* ordered Mg0.75Zn0.25F2 (Immm, No. 71), neutral V(F) defect (site 2 of 3), 36-atom cell, from the pure elements: DFT-PBEsol E_f 6.04 eV
* ordered Ga0.5Al0.5N (P3m1, No. 156), neutral Al(Ga) defect (site 1 of 3), 48-atom cell, from the pure elements: DFT-PBE E_f -1.91 eV
* ordered Mg0.2Zn0.8O (I-4, No. 82), neutral O(i) defect, 30-atom cell, from the pure elements: MACE-MPA-0 (machine-learned potential) E_f 1.46 eV
* MgHgTe2 (R3m), neutral Te vacancy (next to 1 Hg and 3 Mg), 28-atom cell, from the pure elements: DFT-r2SCAN E_f 2.31 eV
* Li6Cl5Br (P2/m), neutral Li vacancy (site 4 of 4), 24-atom cell, from the pure elements: PBE+D3(BJ) E_f 4.79 eV
* cubic lutetium dihydride, neutral V(Lu) defect, 24-atom cell, Lu-rich: DFT-PBEsol E_f 3.71 eV
* Al2GaAs3 (Imm2, No. 44), neutral V(Al) defect, 30-atom cell, from the pure elements: PET-MAD-S 1.6 (machine-learned potential) E_f 4.42 eV
* ordered Cd0.5Zn0.5C2N2S2 (I-4, No. 82), neutral N(S) defect, 28-atom cell, from the pure elements: DFT-PBEsol E_f 1.97 eV
* LiF (Fm-3m), neutral F vacancy, 54-atom cell, Li-rich: DFT-PBE E_f 1.04 eV
* gray As (R-3m), neutral He interstitial, 32-atom cell, from the pure elements: PET-OMat-S (machine-learned potential) E_f 1.00 eV
* Ga4YLi (P-6m2, No. 187), neutral V(Y) defect, 36-atom cell, from the pure elements: SCAN (remark: doubtful: it includes the strain energy of another functional's geometry) E_f 3.11 eV
* Al5In2AsSb6 (P1, No. 1), neutral In(i) defect, 28-atom cell, from the pure elements: DFT-r2SCAN (remark: doubtful: it includes the strain energy of another functional's geometry) E_f 2.69 eV
* WC-type niobium nitride (P-6m2, No. 187), neutral V(Nb) defect, under -0.5% of biaxial strain in the (0001) plane, 36-atom cell, Nb-rich: DFT-r2SCAN E_f 3.77 eV
* ordered Al0.75Ga0.25N (Pm-3m, No. 221), neutral V(N) defect (next to 6 Al), 32-atom cell, from the pure elements: PET-OMat-S (machine-learned potential) E_f 4.53 eV
* CsCl-type FeTi, neutral V(Fe) defect, 32-atom cell, Ti-rich: PET-MAD-S 1.6 (machine-learned potential) E_f 0.76 eV
* ordered Ge0.1Si0.9 (Cm, No. 8), neutral V(Si) defect (site 9 of 9), 30-atom cell, Si-rich: DFT (LDA) (remark: doubtful: it includes the strain energy of another functional's geometry) E_f 3.35 eV
* NaCuSe (P4/nmm), neutral Se vacancy, 24-atom cell, from the pure elements: DFT-PBEsol E_f 2.65 eV
* scheelite zirconium germanate, neutral V(O) defect, 24-atom cell, from the pure elements: TPSS (remark: doubtful: it includes the strain energy of another functional's geometry) E_f 3.91 eV
* ordered LiTa0.5Nb0.5O3 (R3, No. 146), neutral Li(Ta) defect, 40-atom cell, from the pure elements: RPBE (remark: doubtful: it includes the strain energy of another functional's geometry) E_f 11.98 eV
* strontium sulfite (P21/m, No. 11), neutral Li(i) defect, 30-atom cell, from the pure elements: DFT-PBEsol E_f 1.49 eV
* ordered Ga0.75Al0.25As (Amm2, No. 38), neutral V(Ga) defect (site 1 of 2), 32-atom cell, from the pure elements: DFT-PBEsol (remark: doubtful) E_f 3.36 eV
* delta-hafnium nitride, neutral N(i) defect, 32-atom cell, N-rich: PET-MAD-S 1.6 (machine-learned potential) E_f 3.10 eV
* ordered In0.2Ga0.8N (R3m, No. 160), neutral V(Ga) defect (site 4 of 4), 30-atom cell, from the pure elements: MACE-MPA-0 (machine-learned potential) E_f 6.64 eV
* BiSb3S3Te3, neutral V(S) defect (next to 2 Bi and 1 Sb) in a sheet, 20-atom cell, from the pure elements: SevenNet-0 (machine-learned potential) E_f 0.97 eV